Pt3AuAl8 (Pm-3m, No. 221) was studied in PBEsol (remark: without LO-TO splitting), where its highest Γ-point phonon frequency equals 330 cm⁻¹. Within LDA, Ca5Sb2OTe (P4/mmm) is found to have an average volume per atom of 26 Å3/atom. AgCu2AsTe4 (I-42m, No. 121) was studied in PBEsol, where its elastic tensor component C33 equals 68.54 GPa, its elastic tensor component C44 equals 23.46 GPa, its Hill-averaged Poisson ratio equals 0.359, its polycrystalline longitudinal elastic wave velocity v_l equals 3.579 km s⁻¹, its shear sound speed (polycrystalline) equals 1.679 km s⁻¹ and its Debye temperature Θ_D from the average sound velocity equals 187.1 K. In2AlGaN3Sb (Cm, No. 8) was studied in r²SCAN, where its ρ equals 5.563 g/cc, its mean distance to the closest neighbouring atom equals 2.062 Å, its lattice parameter along the a axis equals 13.64 Å, its lattice parameter b equals 3.354 Å, its unit-cell edge length c equals 6.958 Å and its angle β between the conventional lattice vectors a and c equals 113.2 °. Ti3Rh3Ni2B (P-62m, No. 189) was studied in MACE-MPA-0 (machine-learned potential), where its average volume per atom equals 13 Å3/atom. Within r²SCAN, WAlS3O (P-1, No. 2) is found to have a mean density of states in a window of roughly ±0.4 eV centred on E_F of 0.324 states/eV per atom, an arithmetic mean of the Voigt and Reuss shear moduli of 45.44 GPa, an isotropic Young's modulus in the Voigt–Reuss–Hill (VRH) scheme of 108.8 GPa, a highest Γ-point phonon frequency of the simulation cell of 724.3 cm⁻¹, a Hill-averaged Poisson ratio of 0.198 and a polycrystalline longitudinal elastic wave velocity v_l of 4.911 km s⁻¹. Within r²SCAN, ordered Zn1.5Cd0.5OS (C2, No. 5) is found to have a lattice parameter along the a axis of 11.13 Å, a lattice parameter b of 5.051 Å, a unit-cell edge length c of 5.134 Å, a ρ of 5.145 g/cc, a mean distance to the closest neighbouring atom of 2.095 Å and an angle β between the conventional lattice vectors a and c of 115.2 °. ordered AlP0.6Sb0.4 (I-4m2, No. 119) was studied in r2SCAN+D4, where its conduction-band effective mass equals 0.40 m_e. CrPt (P4/mmm) was studied in PBEsol (remark: not the ground state; without LO-TO splitting), where its highest Γ-point phonon frequency equals 220 cm⁻¹. Within rev-vdW-DF2, HfTi2In3 (P-3m1, No. 164) is found to have a mean density of states in a window of roughly ±0.2 eV centred on E_F of 0.917 states/eV per atom. Within vdW-DF2, ordered In0.25Al0.75Sb0.5As0.5 (R3m, No. 160) is found to have a computed band gap of 0.0 eV. In2Ga2AlSb5 (Imm2) was studied in r²SCAN, where its ΔE_f equals -0.2 eV atom⁻¹. Within PBEsol, CaLa2Mg (P4/mmm, No. 123) (on the lattice of CaLa2Zn) is found to have a mean density of states in a window of roughly ±0.2 eV centred on E_F of 0.995 states/eV per atom, an average band velocity magnitude at E_F of 2.748 10⁵ m/s, a polarization-averaged intraband plasma energy of 2.861 eV, a Drude plasma frequency for light polarized in the basal plane of 2.964 eV, a free-carrier plasma energy in the c direction of 2.643 eV and a direction-averaged ρλ of 21.77 10⁻¹⁶ Ω m². MgAgInSi (Cm, No. 8) was studied in LDA, where its ΔE_f equals 0.1 eV atom⁻¹. HfV2C2 (R-3m, No. 166) was studied in PBEsol, where its average volume per atom equals 11 Å3/atom. Hf4BN3 (Pm-3m, No. 221) was studied in r²SCAN (remark: doubtful: two programs disagree under PBEsol), where its ΔE_f equals -1.7 eV atom⁻¹. Within HSE06, Ta3Ag (Pm-3n, No. 223) is found to have a softest optical mode frequency at q = 0 (negative if unstable) of 56.07 cm⁻¹. Within r2SCAN+rVV10, ZrHf2S2Se4 (C2/m) is found to have a softest optical mode frequency at q = 0 (negative if unstable) of 55.57 cm⁻¹. NdHI2 (P63/mmc, No. 194) (+1.5% shear strain between [11-20] and [0001]) was studied in rVV10, where its mean distance to the closest neighbouring atom equals 2.818 Å, its shortest I–neighbor distance in the first coordination shell equals 3.235 Å and its distance from iodine to the furthest atom in its first coordination sphere equals 3.242 Å. CrNi3 (Pm-3m) (on the lattice of CrIr3) was studied in SCAN+rVV10, where its computed band gap equals 0.0 eV. Within r²SCAN, Cs2RbMg3H9 (R-3m) is found to have a lattice parameter along the a axis of 6.148 Å, a unit-cell edge length c of 22.18 Å, a ρ of 2.974 g/cc and a mean distance to the closest neighbouring atom of 2.217 Å. Ag8SF6 (R-3, No. 148) was studied in SG4 (remark: without LO-TO splitting), where its highest Γ-point phonon frequency equals 367 cm⁻¹. Within HSE06, NaCaScF6 (P3, No. 143) is found to have a ΔE_f of -3.8 eV atom⁻¹. Within HSE06, In7P2AsSb4 (R3m, No. 160) is found to have a computed band gap of 0.0 eV. Within r²SCAN, ordered Mg0.2Cd0.4Hg0.4Se (Imm2, No. 44) is found to have a ρ of 6.071 g/cc, a mean distance to the closest neighbouring atom of 2.638 Å, a lattice parameter along the a axis of 4.334 Å, a lattice parameter b of 4.335 Å, a unit-cell edge length c of 30.43 Å and a ⟨d⟩ from the Se site to its 4 NNs of 2.649 Å. Within PET-OMat-S (machine-learned potential), KNaHgTe2 (I-4m2, No. 119) is found to have an elastic tensor component C11 of 35.95 GPa, an elastic tensor component C12 of 8.47 GPa, an elastic tensor component C13 of 7.29 GPa, an elastic tensor component C33 of 29.30 GPa and an elastic tensor component C44 of 0.09 GPa. SrPtO3 (Imma, No. 74) (+2% biaxial strain in the (100) plane, other dimensions held) was studied in r²SCAN, where its computed E_g (direct) equals 0.405 eV. Within r²SCAN, Ta2WRu (Fm-3m, No. 225) is found to have a mean density of states in a window of roughly ±0.2 eV centred on E_F of 0.289 states/eV per atom and an average band velocity magnitude at E_F of 4.696 10⁵ m/s. Within HSE06, In2Al4N3As3 (P3m1, No. 156) is found to have a mean density of states in a window of roughly ±0.4 eV centred on E_F of 0.043 states/eV per atom. Within r²SCAN, Na2Pd3 (C2/m) is found to have a mean density of states in a window of roughly ±0.4 eV centred on E_F of 0.560 states/eV per atom. Within optB86b-vdW, CoTlSi (P21/m, No. 11) (remark: doubtful: it relaxed to a cell whose proportions differ from the given one's by over 8%) is found to have a computed band gap of 0.0 eV. Within HSE06, TaWMo4 (P-3m1, No. 164) (remark: doubtful: it includes the strain energy of another functional's geometry) is found to have a ΔE_f of -0.1 eV atom⁻¹.